1. clean m-HfO2(001), C atom (bonded to 3 H and C; 2.1 Å above the adsorbate-free surface's top heavy atom; one of 2 alike) of intact adsorbed AlEt3, surface concentration Γ = 0.95 nm⁻²: r2SCAN ΔSCF on r2SCAN+rVV10 geometries (remark: its lab check passed, but had no case like this; the surface is metastable, as it has a lower form; at best metastable, as a reacted form is lower) core-level C 1s binding energy (from the vacuum level of the adsorbate-free surface, calibrated to one measured line) 289.76 eV
2. the gas-phase ligand exchange Ir(EtCp)(cod) + AlH3 → IrH(cod) + AlH2(EtCp), cod: 1,5-cyclooctadiene: r2SCAN-D4 on a saddle from the learned potential OrbMol-v2 (remark: not checked against measurements; DFT didn't confirm this saddle) transition-state electronic energy relative to the separated reactants (singlet path, step 2 of 2) -89.6 kJ/mol
3. zinc-blende CdTe in F-43m, In on Cd's site: r2SCAN+rVV10 Bader charge of the In atom (defect charge +1) 0.87 e
4. a-In–Ga–Zn–O with cation ratio In:Ga:Zn = 2:1:2, O atom (bonded to 2 In and 2 Zn; 3.44 Å from the defect) at an O vacancy (charge 0; the missing O was bonded to 2 Ga and 1 Zn; nearest metals Ga at 1.3 Å, Zn at 1.9 Å, Ga at 2.7 Å, Zn at 2.8 Å and In at 3.4 Å): r2SCAN (remark: such values missed their lab check; a learned potential made the glass; includes a lasting rearrangement of the glass) quadrupole coupling C_Q of ¹⁷O -2.39 MHz, field-gradient asymmetry η 0.68